crystal & case & theory & remark & result \\
\hline
the gas-phase reaction Zr(NEt2)(OMe)3 → Zr(NEt2)(OMe)2 + OMe & - & ωB97M(2)//PBE0-D3(BJ) & not checked against measurements & bond dissociation enthalpy at 298 K 468.9 kJ/mol \\
reaction Mo(N(CH3)2)4* → Mo(N(CH3)2)3* + N(CH3)2* on Mo(110) precovered with 3.4 C2H5 per nm² & surface cell area 1.75 nm² & rev-vdW-DF2 & - & Mo-N distance in the transition state (breaking bond) 2.90 Å; magnitude of the transition state's imaginary frequency (rigid slab) 164 cm-1; net Bader charge on the adsorbate in the transition state -0.97 e; zero-point correction to the forward barrier -0.08 eV \\
AlN & point defect Fe$_{\mathrm{Al}}$, energetically preferred configuration in each charge state & r²SCAN & not checked against measurements & relaxation volume (charge 0) 2.6 Å³; slope of the formation energy with tensile biaxial strain in the (001) plane (charge 0) -52 meV/%; slope of the formation energy with tensile strain under uniaxial stress along [100] (charge 0) -18 meV/% \\
polar orthorhombic (Pca21) Hf$_{0.5}$Zr$_{0.5}$O$_{2}$ with La on 6.25% of the cation sites and compensating vacancies on 1.56% of the O sites & ε$_{biax}$ = -1%, (111) film, one Hf$_{15}$Zr$_{15}$La$_{2}$O$_{63}$ SQS, monodomain, axes: 1 long, 3 along P (P = 0 in fluorite) & DFT-LDA & not checked against measurements & elastic constant C44 88 GPa; elastic constant C55 87 GPa; elastic constant C66 120 GPa \\
neighbouring S vacancies within a single S atomic plane of free-standing monolayer 1T-ZrS$_{2}$ & - & HSE & the spin is unsure; a carrier spreads over the cell; such sites, shapes and spins missed their lab check & net spin moment (charge +2) 2 μB; net spin moment (charge +1) 3 μB; net spin moment (charge 0) 2 μB \\
gas-phase reaction SiMe3(NiPr2) → SiMe3(NHiPr) + propene & - & transition-state theory on ωB97M-V//PBE0-D3(BJ) & not checked against measurements & log10 of the high-pressure rate constant in s⁻¹ (200 °C) -18.0; log10 of the high-pressure rate constant in s⁻¹ (300 °C) -12.6; log10 of the high-pressure rate constant in s⁻¹ (400 °C) -8.7 \\
zirconium–rhodium neutral-atom pair in isolation & lowest electronic state found, head-on collision, vs. center-of-mass energy & scalar-relativistic r²SCAN & not checked against measurements; r2SCAN's free Zr atom has a configuration that isn't the lowest in CCSD(T) & distance of closest approach (at 1 eV) 1.640 Å; distance of closest approach (at 3 eV) 1.594 Å; distance of closest approach (at 10 eV) 1.489 Å; distance of closest approach (at 30 eV) 1.333 Å; distance of closest approach (at 100 eV) 1.114 Å; distance of closest approach (at 300 eV) 0.905 Å \\
HF adsorbed on bare α-quartz SiO2(0001), closed by siloxane bridges & coverage 0.70 per nm², intact & r²SCAN+rVV10 & - & shortest hydrogen bond (F-H···O, from the adsorbate's H to the acceptor) 1.86 Å; largest change in F-H bond length on adsorption 0.009 Å \\